Calculated properties

CsKZrS3 (C2/c, No. 15) by r²SCAN+rVV10 -> distance between the nearest zirconium and sulfur atoms 2.37 Å, distance between the nearest potassium and sulfur atoms 3.02 Å, distance between the nearest cesium and sulfur atoms 3.54 Å
MAB phase Mn2AlB2 (Cmmm) by DFT (r2SCAN) -> closest B–B contact distance 1.75 Å, distance between the nearest manganese and boron atoms 2.20 Å, distance between the nearest aluminum and boron atoms 2.30 Å
Sc2MnNi9 (P4/mmm) by DFT (r2SCAN) -> distance between the nearest manganese and nickel atoms 2.50 Å, closest Ni–Ni contact distance 2.50 Å, distance between the nearest scandium and nickel atoms 2.57 Å
Y4GeSi3 (Pmm2, No. 25) by DFT (r2SCAN) -> closest Si–Si contact distance 2.51 Å, distance between the nearest germanium and silicon atoms 2.57 Å, distance between the nearest yttrium and germanium atoms 2.96 Å, distance between the nearest yttrium and silicon atoms 2.96 Å
BaPt2 (P6/mmm, No. 191) by DFT (r2SCAN) -> closest Pt–Pt contact distance 2.55 Å, distance between the nearest barium and platinum atoms 3.43 Å
Ba2Pt3AgIn4 (P-4m2, No. 115) by DFT (r2SCAN) -> distance between the nearest platinum and indium atoms 2.69 Å, distance between the nearest silver and indium atoms 2.76 Å, distance between the nearest barium and platinum atoms 3.53 Å
MnNiRuGe (F-43m, No. 216) by DFT (r2SCAN) -> distance between the nearest manganese and nickel atoms 2.56 Å, distance between the nearest manganese and ruthenium atoms 2.56 Å, distance between the nearest nickel and germanium atoms 2.56 Å
BaAu6Sn4 (P-6) by DFT (r2SCAN) -> distance between the nearest gold and tin atoms 2.68 Å, distance between the nearest barium and gold atoms 3.53 Å
C8H13Cl2N5O4Zn (P-1, No. 2) by r²SCAN+rVV10 -> distance between the nearest zinc and chlorine atoms 2.20 Å, distance between the nearest hydrogen and chlorine atoms 2.24 Å
Fr2PuO5 (P4/mmm, No. 123) by r²SCAN+U -> distance between the nearest plutonium and oxygen atoms 1.86 Å, distance between the nearest francium and oxygen atoms 3.30 Å
ZnInGaTeSe3 (P1, No. 1) by r²SCAN+rVV10 -> distance between the nearest gallium and selenium atoms 2.42 Å, distance between the nearest zinc and selenium atoms 2.46 Å, distance between the nearest indium and selenium atoms 2.60 Å, distance between the nearest gallium and tellurium atoms 2.61 Å
K2Co(HPO3)2·2H2O (C2/m, No. 12) by r²SCAN+U -> distance between the nearest hydrogen and oxygen atoms 0.98 Å, distance between the nearest hydrogen and phosphorus atoms 1.42 Å, distance between the nearest phosphorus and oxygen atoms 1.53 Å, distance between the nearest cobalt and oxygen atoms 2.08 Å, distance between the nearest potassium and oxygen atoms 2.72 Å
CaPtSb (Pnma, No. 62) by DFT (r2SCAN) -> distance between the nearest platinum and antimony atoms 2.69 Å, distance between the nearest calcium and platinum atoms 3.12 Å
RbTlAl2Cl8 (R-3, No. 148) by r²SCAN+rVV10 -> distance between the nearest aluminum and chlorine atoms 2.14 Å, distance between the nearest thallium and chlorine atoms 3.24 Å, distance between the nearest rubidium and chlorine atoms 3.40 Å
La2Pt9Al16 (Immm, No. 71) by DFT (r2SCAN) -> distance between the nearest platinum and aluminum atoms 2.51 Å, distance between the nearest lanthanum and platinum atoms 3.31 Å
Na2TbTmSe4 (P2/m, No. 10) by r²SCAN+rVV10 -> distance between the nearest thulium and selenium atoms 2.83 Å, distance between the nearest terbium and selenium atoms 2.86 Å, distance between the nearest sodium and selenium atoms 2.98 Å